Within PBEsol + defect scattering theory, a Cu(Al) center in AlCu3 (Pmmn, orthorhombic) (with lattice parameters ordered a < b) (remark: not checked against measurements) is found to have a direction-averaged residual resistivity per atomic percent in the dilute limit of 2.66 μΩ cm per at.%.
SiOC(CH3)(CHC(CH3)(O))_ad → acac_ad + Si_ad on copper (111) (acac: acetylacetonate) was studied in harmonic transition-state theory on rev-vdW-DF2 (remark: this method missed its lab check on barriers), where its base-10 logarithm of the forward reaction rate constant in s⁻¹ at 200 °C equals 4.8, its base-10 logarithm of the forward reaction rate constant in s⁻¹ at 300 °C equals 6.2, its base-10 logarithm of the forward reaction rate constant in s⁻¹ at 400 °C equals 7.1 and its log10 kb (s⁻¹ per site, unit coverages) at 300 °C equals 11.1.
Within HSE, a C(O) center in monoclinic O2Zr (charge +3, spin 1/2, on the O site with 3 Zr at a mean 2.09 Å, about C1 symmetry, nucleus: O with 4 Zr at 2.11 to 2.32 Å, 4.22 Å from the atom with the most spin) is found to have a p-orbital spin population in the atom's PAW sphere of 0.009 electrons.
Within PBE0-D3(BJ) on r2SCAN+rVV10 geometries, one H2O molecule in amorphous phase of TiO2 (energetically preferred site in one glass model, centered 2.32 Å from the nearest atom of the unperturbed network, closest approach H–O at 1.95 Å) (remark: not checked against measurements; a learned potential made the glass; for the intact gas, which may also react with the glass) is found to have a solution energy (relative to the free gas, negative if bound) of -0.89 eV.
a Ge dangling bond (backed by two Ge and one O) with P in place of the Ge near the interface of HfO2 on Ge(001) (0.3 Å into the Ge from interface 2, the lower (001) face of Ge against HfO2) was studied in HSE (remark: one site in one model; shallow levels aren't counted), where its most stable charge state over the full Ge bandgap equals 0.00 e.
N-doped rutile TiO2 with 1 N replacing O and 1 interstitial H per 16 formula units (lowest-energy ordering found, stress-free Cm structure, ideal rutile setting with a ≤ b, clamped single-domain response at 0 K) was studied in GGA-PBEsol (remark: the same calculation in r2SCAN+rVV10 missed its lab check; the rutile cell can't hold a distortion that may lower it; the cell is polar, so this may be a frozen ferroelectric's response; undoped rutile TiO2 comes out much too soft), where its lowest principal static dielectric constant equals 142, its principal static dielectric constant ε2 (ε1 ≤ ε2 ≤ ε3) equals 286 and its static dielectric constant κ along the highest-permittivity principal axis equals 492.
Interstitial Co in MoC (P-6m2) was studied in RPBE on r2SCAN geometries (remark: not checked against measurements), where its Co defect formation energy (reference: elemental bulk Co) equals 5.13 eV.
(2,4-dimethylpentadienyl)(ethylcyclopentadienyl)ruthenium adsorbed on bare monoclinic WO3(001) (molecular adsorption, coverage 0.92 nm⁻²) was studied in r2SCAN+rVV10 (remark: the gap nearly closes, so it's sensitive to the cell and method), where its minimum non-bonding separation of adsorbate H from surface W equals 2.89 angstrom, its largest change in Ru-C bond length on adsorption equals 0.052 angstrom and its largest Δd(C-C) on adsorption equals -0.011 angstrom.
Within rev-vdW-DF2//r2SCAN+rVV10, atomic O adsorbed on chlorinated α-Al2O3(0001), with 5.1 terminal Cl and 5.1 bridging OH per nm² (coverage of 0.73 nm⁻²) (remark: not checked against measurements; at best metastable, as a reacted form is lower in r2SCAN+rVV10; a bond of the surface opens) is found to have an E_ads (negative for stable adsorption) of -2.08 eV and an E(adsorbate/surface) − E(surface) − ½E(O2) of 1.00 eV.
CH3CH(CH2)NCHCNCCH2 adsorbed on Ni-terminated δ-Ni2Si(100) (axes b < a < c) was studied in RPBE//rev-vdW-DF2 (remark: the same calculation in rev-vdW-DF2 missed its lab check), where its formation energy relative to CH4(g), NH3(g) and H2(g) equals 11.23 eV.
An H atom (neighbours Ga at 1.90 Å (which has 5 O); nearest O at 2.36 and 2.55 Å) with the most spin in its sphere at interstitial H (charge 0; as H on metal; nearest metals Ga at 1.9 Å, Zn at 2.6 Å, Ga at 2.7 Å, Ga at 2.8 Å and In at 2.9 Å) in a-In–Ga–Zn–O with cation ratio In:Ga:Zn = 2:1:1 was studied in r²SCAN (remark: a learned potential made the glass; this form is never the stable one in HSE06), where its s-projected atomic spin population (PAW sphere) equals 0.294 electrons.
Within r2SCAN+rVV10, a full inhibitor layer of thiophene (bound by thiophene → C4H4S*) on clean (0001) facet of Ru (1.57 nm² supercell, coverage of 2.5 molecules/nm²) (remark: a denser layer of further products may form) is found to have an electron work function of 3.76 eV.
Within ωB97M-V//ωB97X-D3(BJ), the gas-phase dissociation RuMeCl3⁺ → RuMeCl2 + Cl⁺ (remark: not checked against measurements) is found to have a 0 K dissociation energy of 6.25 eV.
Within r2SCAN molecular dynamics, the recoil ejection of Si from the surface of bare Si0.5Ge0.5(100), with buckled dimers (p(2×2)) (kick along the outward normal to the Si atom, which has 3 Si-Ge bonds to the surface and lies 0.88 Å below the highest atom, 1.22 nm² cell at 0 K, one trajectory after a recoil of 6.391 eV) is found to have an increase in potential energy at t = 85.05 fs of 5.50 eV, an increase in potential energy at t = 112.87 fs of 5.65 eV and an increase in potential energy at t = 148.64 fs of 5.73 eV.
The reaction Si-CH3 + NH3 → Si-NH2 + CH4 of one molecule with one Si-CH3 bond in amorphous SiC:H with a hydrogen content of 42 at.% (simulation cell Si40C44H60) (at one 1.85 Å bond chosen for a low-lying TS, where the attacked Si has 4 C neighbors and the leaving C has 3 H and 1 Si, at 105°, 111° and 116° to the bond) was studied in PBE0-D3(BJ) on r2SCAN+rVV10 geometries (remark: barely checked against measurements; the glass is a bond-switching model; probably about 0.2 eV too low, to judge by coupled cluster on molecules), where its relative TS energy ΔETS (w.r.t. the gas-phase reactant and guest-free glass) equals 1.78 eV and its activation energy Ea from the lowest-energy pre-reaction state at the bond equals 2.01 eV.
Within ωB97M-V/C-PCM//B3LYP-D4, the aqueous cleavage of the Si-F bond of Si(OSiH3)2(OH)-F (a cluster model of fluorinated SiO2) by OH⁻ (3 further explicit waters, etchant at 1 mol/L, an alternative to the lowest path found, associative path) (remark: this method missed its lab check) is found to have a ΔG‡ at 25 °C (maximum rise in G from the reactants or any prior minimum) of 57.9 kJ/mol.